Computed values

| crystal | space group | system | method | remark | result |
|---|---|---|---|---|---|
| TaIrO4(100) surface | No. 12 | d_slab = 17.8 Å | MACE-MPA-0 (machine-learned potential) | - | surface energy 1.24 J/m² |
| NbMoS2Se2 | - | As_S (next to 1 Mo and 2 Nb) in a sheet, 1 out of 12 | PBEsol | doubtful | electron work function 5.47 eV |
| TaW3S6Se2 | No. 187 | - | r²SCAN+D3(BJ) | - | mean density of states in a window of roughly ±0.4 eV centred on EF 0.186 states/eV per atom |
| LiScPdSn | No. 216 | Sc_Li (q = 0), 32 atoms/cell | r2SCAN | - | calculated largest eigenvalue gap in the neighborhood of the Fermi level 0.297 eV; calculated electronic gap between occupied and empty levels 0.000 eV |
| Bi2SbSe3 | No. 164 | Sn_Bi (site 2 of 2), 1 out of 12 | r²SCAN+D3(BJ) | - | lattice parameter along the a axis 4.161 Å; mean distance between the dopant and its 6 nearest neighbours 2.966 Å; relative change in mean atomic volume -0.970 % |
| AuCuAg2 | P4/mmm | - | RPA@r²SCAN | doubtful: the cell and its end members may not have kept one structure | ΔH_mix relative to AuCu3 (Pm-3m) and AuAg3 (Pm-3m) 37.41 meV/atom |
| CaMg2CdTeSe3 | Immm | - | PBEsol | doubtful: the cell and its end members may not have kept one structure | ΔH_mix relative to CaMg2CdSe4 (I4/mmm) and CaMg2CdTe4 (I4/mmm) 34.17 meV/atom |
| InGa4AlSb6(010) surface | No. 8 | d_slab = 19.6 Å | BLYP | - | electron affinity 3.74 eV |